At the harmonic transition-state theory on r2SCAN+rVV10//rev-vdW-DF2 level, the reaction (CH3)2NNH2* → N(CH3)2* + NH2* on Ru(0001) precovered with 1.9 (MeCp) per nm² (1.59 nm² cell) (remark: the same calculation in rev-vdW-DF2 missed its lab check on clean surfaces' barriers; any barrier to entering the layer is left out; may be too fast, as any rise to the separated fragments isn't counted) shows a decadic logarithm of the reactive sticking coefficient at 300 °C in the absence of blocking by the layer of 0.0. At the harmonic transition-state theory on RPBE//rev-vdW-DF2 level, the reaction MoCp2Cl2* → Mo(cyclo[CCHCHCHCH])CpCl2* + H* on Mo(110) precovered with 11.4 Si per nm² (1.75 nm² cell) (remark: the surface itself rearranges; may be too fast, as any rise to the separated fragments isn't counted) shows a log10 of the reactive sticking probability at 300 °C of -15.5. According to harmonic transition-state theory on RPBE//rev-vdW-DF2, the reaction IrCp(CO)2* → Ir(cyclo[CCHCHCHCH])(CO)2* + H* on Ir(211) precovered with 5.5 H per nm² (1.82 nm² cell) (remark: may be too fast, as any rise to the separated fragments isn't counted) has a decadic logarithm of the reactive sticking coefficient at 300 °C in the absence of blocking by the layer of -0.2. According to harmonic transition-state theory on r2SCAN+rVV10//rev-vdW-DF2, the elementary step Si2Cl6* → SiCl2SiCl3* + Cl* on CoSi(100) (Co/Si termination, CH2CHCH2 precoverage 2.6 nm⁻²) (1.17 nm² cell) (remark: the same calculation in rev-vdW-DF2 missed its lab check on clean surfaces' barriers; the slab's lower magnetic state isn't used; may be too fast, as any rise to the separated fragments isn't counted) has a decadic logarithm of the reactive sticking coefficient at 300 °C in the absence of blocking by the layer of 0.0.